Computed values

## Pb₃F₁₀ (space group C2/m, #12)
r2SCAN+rVV10 results
Pb-s weight at the VB edge: 39 %

## alpha-lead(II) fluoride (space group Pnma, #62)
DFT (r2SCAN) results
Pb-s weight at the VB edge: 36 %

## CsPb₂I₅ (space group I4/mcm, #140)
r2SCAN+rVV10 results
Pb-s weight at the VB edge: 4 %

## PbMg₂I₆ (space group P3̄1m, #162)
r2SCAN+rVV10 results
Pb-s weight at the VB edge: 13 %

## Rb2PbCl4 (space group I4/mmm)
r2SCAN+rVV10 results
Pb-s weight at the VB edge: 31 %

## Pb(AsF₆)F (space group P1̄, #2)
r2SCAN+rVV10 results
Pb-s weight at the VB edge: 32 %

## Pb5Mg2Te2I10 (space group P-3m1)
r2SCAN+rVV10 results
Pb-s weight at the VB edge: 21 %

## alpha-CsPbI3 (space group Pm-3m)
r2SCAN+rVV10 results
Pb-s weight at the VB edge: 25 %